r2SCAN gives YScAlN3 (space group Amm2) an average electron effective mass of 0.35 m₀.

GLLB-SC predicts that BaSnHf2O6 (space group Pmm2) (-0.8% biaxial strain in the (001) plane) has an average electron effective mass of 0.89 m₀.

LDA predicts that GeZrO4 (space group P21/m) has an average electron effective mass of 2.07 m₀.

SCAN predicts that Li2TaNbO6 (space group Pmm2) (remark: doubtful) has an average electron effective mass of 0.50 m₀.

LAK gives GaAlO3 (space group Cm) (-2.4% biaxial strain in the (100) plane) an average electron effective mass of 0.35 m₀.

PBEsol predicts that Ga3AlP3As (space group Cm) ([010] axis strained uniaxially by +3%) has an average electron effective mass of 0.41 m₀.

LDA predicts that ordered Sn0.2Si0.8C (space group I-4m2) (-3% isotropic strain within the (100) plane) has an average electron effective mass of 0.38 m₀.

PBE gives BaSrCa2Ti4O12 (space group I4/mmm) (+1% isotropic strain within the (001) plane) an average electron effective mass of 0.60 m₀.

r2SCAN gives GeSi3O8 (space group Fmm2) (at 12 GPa) an average electron effective mass of 0.66 m₀.

PBE gives Cs2PbGeI6 (space group Fm-3m) (+3% isotropic strain within the (001) plane) an average electron effective mass of 0.14 m₀.

rVV10 gives SrSnBr4 (space group P4/nmm) (at p = 2 GPa) an average electron effective mass of 0.48 m₀.

PBE+D3(BJ)-ATM gives KSrCO3F (space group P-6m2) (+4.5% uniaxial strain along [0001], other dimensions held) an average electron effective mass of 0.62 m₀.

r2SCAN predicts that LiTaN2 (space group R-3m) has an average electron effective mass of 0.68 m₀.

rev-vdW-DF2 predicts that CdSn3O4 (space group P4mm) (constrained to the MgSn3O4 lattice) (remark: doubtful: the gap is so narrow that the bands may be inverted) has an average electron effective mass of 0.85 m₀.

LDA gives InAlN2 (space group Cm) (-3% uniaxial strain along [100]) an average electron effective mass of 0.19 m₀.

optB88-vdW gives ZrCl4 (space group P2/c) ([100] axis strained uniaxially by -2%) (remark: doubtful) an average electron effective mass of 2.46 m₀.

r2SCAN predicts that TlMnF3 (space group Pm-3m) (+0.75% uniaxial strain along [001]) (remark: doubtful) has an average electron effective mass of 0.48 m₀.

mBJ predicts that chalcopyrite ZnSiAs2 (-2% isotropic strain within the (100) plane) has an average electron effective mass of 0.38 m₀.

PBE gives K3Sb (space group P63/mmc) (at 4 GPa) an average electron effective mass of 0.17 m₀.

RPBE gives AuLuCl4 (space group C2/m) an average electron effective mass of 0.76 m₀.

LDA gives WSSe (space group P-3m1) ([11-20] axis strained uniaxially by +1%) (remark: doubtful) an average electron effective mass of 0.50 m₀.

Measurements on unstrained CdIn2Se4 (α, P-42m) find an electron mass of 0.15 m_e (300 K, thermoelectric power). r2SCAN predicts that alpha-CdIn2Se4 (under biaxial strain of +1% in the (001) plane, other dimensions fixed) has an average electron effective mass of 0.15 m₀.

rev-vdW-DF2 gives W3MoS2Se6 (space group P3m1) an average electron effective mass of 0.53 m₀.

PBE+D3(BJ) gives ordered Hf0.5Zr0.5S2 (space group P-3m1) ([1-100] axis strained uniaxially by -2.4%) an average electron effective mass of 0.49 m₀.